Simulation summary

## Al<sub>3</sub>AsSb<sub>2</sub> (No. 8), neutral Sb vacancy, biaxially strained by -1% in the (001) plane, cell of 30 atoms
PBE results
remark: doubtful
net μ<sub>spin</sub> per cell: 0.250 μB
largest local magnetic moment (spin contribution): 0.032 μB

## rubidium copper selenide Rb<sub>5</sub>CuSe<sub>3</sub> (No. 157), Sb dopant on a Se site, 1 of 9 replaced
PBE results
net μ<sub>spin</sub> per cell: 1 μB
largest local magnetic moment (spin contribution): 0.157 μB

## GeSi3O8 (Immm), Sb substituting for Ge, 1 in 4
r2SCAN+D3(BJ) results
net μ<sub>spin</sub> per cell: 0.994 μB
largest local magnetic moment (spin contribution): 0.331 μB

## Cd<sub>5</sub>HgS<sub>5</sub>Se (No. 157), As dopant on a S site (next to 4 Cd), 6.67% As doping
PBEsol results
remark: doubtful: the moment doesn't fit the electron count, so bands are partly filled on this k-mesh
net μ<sub>spin</sub> per cell: 0.500 μB
largest local magnetic moment (spin contribution): 0.110 μB

## LiCuPO4 (P-1), N substituting for O (site 3 of 8), 1 in 16
PBE results
remark: doubtful: the moment doesn't fit the electron count, so bands are partly filled on this k-mesh
net μ<sub>spin</sub> per cell: 3.703 μB
largest local magnetic moment (spin contribution): 0.565 μB

## HfZr3O8 (Amm2), Ta substituting for Zr (site 1 of 2), 1 in 6
PBE results
net μ<sub>spin</sub> per cell: 0.969 μB

## Ti<sub>2</sub>N<sub>2</sub>ClBr (No. 160), Te dopant on a Cl site, 1 of 4 replaced
PBE+D3(BJ) results
remark: doubtful: the moment doesn't fit the electron count, so bands are partly filled on this k-mesh
net μ<sub>spin</sub> per cell: 0.719 μB
largest local magnetic moment (spin contribution): 0.233 μB

## Ga<sub>4</sub>Te<sub>3</sub>S (No. 1), Fe dopant on a Ga site (site 4 of 4), 1 of 16 replaced
LDA results
remark: doubtful: the moment doesn't fit the electron count, so bands are partly filled on this k-mesh
net μ<sub>spin</sub> per cell: 4.061 μB
largest local magnetic moment (spin contribution): 2.941 μB

## Li<sub>4</sub>GeO<sub>4</sub> (lithium orthogermanate) (No. 63), vanadium dopant on a Ge site, 1 of 4 replaced
PBEsol results
net μ<sub>spin</sub> per cell: 1 μB
largest local magnetic moment (spin contribution): 0.864 μB

## SiSn (No. 166), Co dopant on a Si site, 1 of 14 replaced
PBEsol results
remark: doubtful: the moment doesn't fit the electron count, so bands are partly filled on this k-mesh
net μ<sub>spin</sub> per cell: 0.784 μB
largest local magnetic moment (spin contribution): 0.469 μB

## Al<sub>5</sub>P<sub>4</sub>As (No. 160), Ge dopant on an Al site (site 2 of 5), 6.67% Ge doping
HSE06 results
remark: doubtful
net μ<sub>spin</sub> per cell: 1 μB

## lutetium aluminum oxide LuAl<sub>3</sub>O<sub>6</sub> (No. 146), Hg dopant on an Al site (site 1 of 3), 1 of 12 replaced
PBE+D3 results
net μ<sub>spin</sub> per cell: 1 μB
largest local magnetic moment (spin contribution): 0.125 μB

## In2SbAs (P-4m2), neutral Sb vacancy, under +2% of biaxial strain in the (001) plane, 32-atom cell
HSEsol results
net μ<sub>spin</sub> per cell: 1 μB
largest local magnetic moment (spin contribution): 0.035 μB

## cubic barium stannate (No. 221), vanadium dopant on a Sn site, 1 of 8 replaced
PBE results
net μ<sub>spin</sub> per cell: 0.925 μB
largest local magnetic moment (spin contribution): 0.902 μB

## gallium aluminum nitride GaAl<sub>5</sub>N<sub>6</sub> (No. 157), neutral N vacancy (site 1 of 3), 36-atom host supercell
LDA results
remark: doubtful: the moment doesn't fit the electron count, so bands are partly filled on this k-mesh
net μ<sub>spin</sub> per cell: 0.775 μB
largest local magnetic moment (spin contribution): 0.256 μB

## Sr5CdO6 (Pmmm), neutral Sr vacancy (site 3 of 3), 24-atom cell
PBEsol results
net μ<sub>spin</sub> per cell: 1.996 μB
largest local magnetic moment (spin contribution): 0.218 μB

## SrBiTe<sub>2</sub>F, neutral Te on the Bi site in a sheet, 20-atom host supercell
LDA results
remark: doubtful
net μ<sub>spin</sub> per cell: 0.070 μB
largest local magnetic moment (spin contribution): 0.016 μB

## magnesium zinc oxide MgZnO<sub>2</sub> (No. 156), neutral Zn vacancy (site 1 of 3), 36-atom host supercell
PBEsol results
remark: doubtful: the moment doesn't fit the electron count, so bands are partly filled on this k-mesh
net μ<sub>spin</sub> per cell: 1.751 μB
largest local magnetic moment (spin contribution): 0.297 μB

## lithium scandium cobalt hydride LiScCoH<sub>5</sub> (No. 129), Ti dopant on a Sc site, 1 of 4 replaced
r2SCAN results
remark: doubtful
net μ<sub>spin</sub> per cell: 1 μB

## rhombohedral chromium(III) chloride, Co dopant on a Cr site, 1 of 8 replaced
r2SCAN+rVV10 results
net μ<sub>spin</sub> per cell: 1 μB
largest local magnetic moment (spin contribution): 2.855 μB

## GeSi<sub>2</sub>N<sub>4</sub> (No. 6), C dopant on a N site (site 4 of 8), 12.5% C doping
LAK results
net μ<sub>spin</sub> per cell: 1 μB
largest local magnetic moment (spin contribution): 0.401 μB

## β-Si3N4 (P63/m), O substituting for N (site 2 of 2), 1 in 16
PBE+D3(BJ) results
remark: doubtful
net μ<sub>spin</sub> per cell: 0.111 μB
largest local magnetic moment (spin contribution): 0.006 μB

## scandium indium aluminum nitride ScInAlN<sub>3</sub> (No. 156), neutral Al vacancy, 24-atom host supercell
PBE results
remark: doubtful: the moment doesn't fit the electron count, so bands are partly filled on this k-mesh
net μ<sub>spin</sub> per cell: 1.555 μB
largest local magnetic moment (spin contribution): 0.519 μB

## MnS (I-4m2), neutral N interstitial, 32-atom cell
PBE results
net μ<sub>spin</sub> per cell: 1 μB
largest local magnetic moment (spin contribution): 3.847 μB